DFT results

formula  space group  system  method  remark  result
a-Ga-Zn-O (cation ratio Ga:Zn = 5:1)  -  O atom (bonded to 3 Ga; 2.73 Å from the defect) at an O vacancy (charge 0; the missing O was bonded to 2 Ga and 1 Zn; nearest metals Ga at 1.6 Å, Ga at 1.7 Å, Zn at 2.6 Å, Ga at 3.0 Å and Ga at 3.3 Å)  r2SCAN meta-GGA  such values missed their lab check; a learned potential made the glass  ¹⁷O quadrupole coupling C_Q (eQV_zz/h) 6.06 MHz; electric field gradient asymmetry parameter 0.32
amorphous Ga-Zn oxide (Ga:Zn = 1:5)  -  Zn atom (bonded to 4 O; 3.74 Å from the defect) at an O vacancy with one H 2.1 Å away (charge -1; as H on metal; the missing O was bonded to 1 Ga and 2 Zn; the metals nearest to the vacant site are Ga at 1.4 Å, Zn at 1.7 Å, Zn at 1.7 Å, Zn at 2.9 Å and Ga at 3.2 Å)  r2SCAN meta-GGA  such values missed their lab check; a learned potential made the glass; metals trap two of the electrons, and in HSE06 such forms are almost never as stable as charge +1  ⁶⁷Zn NQCC (C_Q) 31.5 MHz; electric field gradient asymmetry parameter 0.26
C on Ga's site with added H near the interface of SiO2 on the polar faces of GaN  -  3.7 Å into the GaN from interface 1, the Ga face, (0001), of GaN against SiO2  r2SCAN meta-GGA  one site in one model; the passivant doesn't stay bonded at the defect; this method missed its lab check  relaxed N-H bond length, charge +2 1.021 Å; harmonic N-H bond-stretching frequency, q = +2 3423 cm^-1; anharmonic N-H stretch LVM frequency, charge state +2 3266 cm^-1; harmonic N-D stretch wavenumber at charge state +2 2501 cm^-1; anharmonic N-D stretch wavenumber at charge state +2 2417 cm^-1
(110) facet of MgF2  -  reaction Mg* + 2 F* + 2 Zn(C2H5)2(g) → Mg vacancy + Mg(C2H5)2(g) + 2 ZnF(C2H5)(g) at a top Mg atom (originally bonded to 5 F), 1.58 nm² supercell  r2SCAN+rVV10  this method missed its lab check on which materials etch  overall ΔE per removed atom 8.20 eV
PtAl2 (platinum dialuminide)  No. 225  substitutional Li on the Al site  RPBE on r2SCAN geometries  not checked against measurements  solution energy of Li relative to bulk Li and bulk Al 0.72 eV
GaP (gallium monophosphide)  -  substitutional Cr on the Ga site, charge 0, spin 3/2, about C3v symmetry, nucleus: P with 4 Ga at 2.36 to 2.37 Å, 5.93 Å from the atom with the most spin, mean of 6 alike  PBEsol on HSE06 geometries  the isotropic part lacks core polarization; in a test radical the isotropic part was over 25% off the all-electron value  isotropic hfcc a(³¹P) 0.02 MHz; axial hyperfine parameter b of phosphorus-31 (with A∥ = a + 2b) -1.26 MHz
single Al adatom at a close-packed step of W(110)  -  -  DFT (PBEsol)  the same calculation in r2SCAN+rVV10 missed its lab check on barriers  upper-terrace diffusion barrier (hopping) 0.578 eV; E_a for hopping along the step foot 0.514 eV; E_a for step descent by hopping (initial state at the upper step edge) 0.938 eV; Ehrlich-Schwoebel (ES) barrier, hopping mechanism, as descent saddle minus terrace saddle 0.517 eV
hydroxylated (101) face of α-cristobalite SiO2 with 4.9 OH nm⁻² present as single silanols  -  loss peak (mostly the O-H stretch of hydrogen-bonded OH bonded to Si; the lower in wavenumber of 2 such) in the infrared difference spectrum (after less before, reacting groups only, field normal to the surface, 20 cm-1 line width) of the step O-Ru(C5H5)(CO)2* + H2O → O-Ru(OH)(CO)2* + CpH (earlier: RuCpEt(CO)2 binds at O-H and loses Et as C2H6), 1.6 nm² surface cell  r2SCAN+rVV10  not checked against measurements; the product may have lower forms  IR intensity loss per cell (equivalent single line of the same peak height) 23 km/mol
AlN(10-10), otherwise clean  -  reaction GaCl2* + H* → GaCl* + HCl(g) (elimination from an adsorbed fragment; the group's Cl leaves with the other site's H) at two bonded surface atoms (Al-H and N-GaCl2), cell area 1.23 nm²  r2SCAN+rVV10  the surface rearranged as it relaxed  change in zero-point energy on reaction to the separated products -0.05 eV
a bilayer of α-In2Se3-type Ga2Te3 (fourfold side up) on α-In2Se3-type Ga2Te3 (fourfold side down) in AbBcA CaBbC stacking  -  sites lettered from the bottom, anions in capitals  HSE06-D3(BJ) on r2SCAN+rVV10 geometries  not checked against measurements; a layer's own planes slip at some shifts, so it may keep its form only by symmetry; rough at this method's coarser settings; sensitive to the layer spacing, which this method didn't relax  E_rel (reference: AbBcA BcAaB stacking) 39.34 meV per unit cell
single interstitial Rh atom in a-MgSiO3  -  charge state 0, averaged over the lowest-energy site in each cell  r2SCAN meta-GGA  a learned potential made the glass  Bader charge on the Rh atom -0.09 e; total magnetization 1 μB
monoclinic HfO2  P21/c  In on Hf's site next to Ta on Hf's site, in its lowest form at each charge  HSE06 hybrid DFT  the supercell may bias an open shell's anisotropy; not checked against measurements  lowest principal value of the defect elastic dipole, q = -1, Fermi energy at the valence-band maximum (expansion positive) -0.9 eV; intermediate principal double-force moment of the defect (elastic dipole, positive = expansive), charge -1, Fermi level at the top of the valence band 1.6 eV; elastic dipole tensor, max. principal value (q = -1, E_F at VBM, > 0 for expansion) 4.9 eV